DFT results

1. Al2PAs (P3m1): PBE0@PBE theoretical band gap 3.05 eV
2. ordered In0.75Ga0.25N (P3m1, No. 156), uniaxially strained by +0.8% along [0001]: GFN1-xTB (tight binding) volume 16.2 Å³/atom
3. Al2GaSb3 (Imm2, No. 44): MACE-MPA-0 (machine-learned potential) volume 29.9 Å³/atom
4. h-BN (P63/mmc, No. 194), uniaxially strained by +3% along [1-100]: rev-vdW-DF2 lattice constant a 2.565 Å, lattice constant c 6.597 Å, density 2.233 g/cm³, mean distance to the nearest neighbour 1.459 Å, shortest distance from B to its first shell of neighbours 1.459 Å, longest distance from B to its first shell of neighbours 1.485 Å [lab value: unstrained BN (hexagonal (h-BN), P63/mmc): a = 2.504, c = 6.661 Å; unstrained BN (hexagonal, P63/mmc): density 2.27 g/cm³ (ceramic, sintered)]
5. VCeO3 (Pm-3m, No. 221): PBEsol formation energy -2.89 eV/atom
6. Ti3SrBa2O9 (Cmmm, No. 65), pressure: 5 GPa: PBE electron effective mass 0.56 m_e
7. Pt4LaGd (F-43m, No. 216): r2SCAN largest spin moment on one atom 6.809 μB
8. SnSi2Ge3 (I-4m2, No. 119): r2SCAN lowest optical phonon at the zone centre (negative if imaginary) 64.94 cm⁻¹
9. W3TaCN3 (P3m1, No. 156): PBE volume 10.6 Å³/atom
10. LuLaO3 (P63/mmc, No. 194): PBE elastic Debye temperature 372.5 K
11. BaPbHf2O6 (P4/mmm), at 7.5 GPa: r2SCAN+rVV10 electron effective mass 0.79 m_e
12. Ga2SiO5 (Pnnm, No. 58), (010)-plane biaxial strain: +0.5%: HSE06@PBE theoretical band gap 4.91 eV